First-principles data

[HSE06 on r2SCAN geometries] amorphous In2O3, In atom (bonded to 5 O; 3.20 Å from the defect) at interstitial H (charge +1; as a hydroxyl; nearest metals In at 2.6 Å, In at 2.6 Å, In at 2.9 Å, In at 3.0 Å and In at 3.2 Å) (remark: such values missed their lab check, which had only other elements; a learned potential made the glass): ¹¹⁵In C_Q = 239 MHz
[r²SCAN] amorphous In-Ga-Zn oxide (In:Ga:Zn = 3:1:1), In atom (bonded to 6 O; 3.78 Å from the defect) at interstitial H (charge -1; as H on metal; nearest metals In at 1.8 Å, Ga at 1.8 Å, In at 3.1 Å, Ga at 3.1 Å and In at 3.4 Å) (remark: such values missed their lab check, which had only other elements; a learned potential made the glass; usually not the lowest form at this charge): ¹¹⁵In C_Q = -185 MHz, EFG asymmetry parameter η = 0.61
[LAK on r2SCAN geometries] InGaZnO₄ in a low-density amorphous state at 5.53 g/cm³, In atom (bonded to 4 O at 2.01 to 2.14 Å), pristine, quenched model 7 (remark: such values missed their lab check, which had only other elements; a learned potential made the glass): ¹¹⁵In C_Q = 313 MHz
[r²SCAN] amorphous In-Ga-Zn oxide (In:Ga:Zn = 2:1:1), In atom (with a share of the trapped electrons; neighbours O at 2.09, 2.13, 2.21 and 2.22 Å; nearest metal In at 2.84 Å; 2.54 Å from the defect) at interstitial H (charge -1; as a hydroxyl; nearest metals Ga at 2.4 Å, In at 2.5 Å, In at 2.6 Å, Zn at 2.7 Å and In at 3.0 Å) (remark: such values missed their lab check, which had only other elements; a learned potential made the glass; it may ionize in a larger cell; metals trap two of the electrons, and in HSE06 such forms are almost never as stable as charge +1): ¹¹⁵In C_Q = 207 MHz, EFG asymmetry parameter η = 0.72
[HSE06 on r2SCAN geometries] amorphous In-Ga-Zn-O (In:Ga:Zn = 3:2:1), In atom (bonded to 5 O at 2.07 to 2.23 Å), pristine, quenched model 1 (remark: such values missed their lab check, which had only other elements; a learned potential made the glass; the sign means little, as η is near 1): ¹¹⁵In C_Q = 259 MHz
[LAK on r2SCAN geometries] amorphous In-Zn oxide (In:Zn = 1:1), In atom (bonded to 6 O at 2.12 to 2.34 Å) (the higher in coupling of 2 such), defect-free, quenched sample 4 (remark: such values missed their lab check, which had only other elements; a learned potential made the glass; the sign means little, as η is near 1): ¹¹⁵In C_Q = 196 MHz
[HSE06 on r2SCAN geometries] amorphous In-Ga-Zn oxide (In:Ga:Zn = 10:1:1), In atom (bonded to 5 O and 1 H; to 5 O without the defect; 1.83 Å from the defect) at interstitial H (charge -1; as H on metal; nearest metals In at 1.8 Å, In at 1.8 Å, In at 3.2 Å, In at 3.3 Å and In at 3.5 Å) (remark: such values missed their lab check, which had only other elements; a learned potential made the glass; usually not the lowest form at this charge; includes a lasting rearrangement of the glass): ¹¹⁵In C_Q = -170 MHz
[r²SCAN] amorphous In-Ga-Zn-O (In:Ga:Zn = 2:1:2), In atom (bonded to 6 O at 2.08 to 2.50 Å), pristine, quenched model 3 (remark: such values missed their lab check, which had only other elements; a learned potential made the glass): ¹¹⁵In C_Q = 211 MHz, EFG asymmetry parameter η = 0.72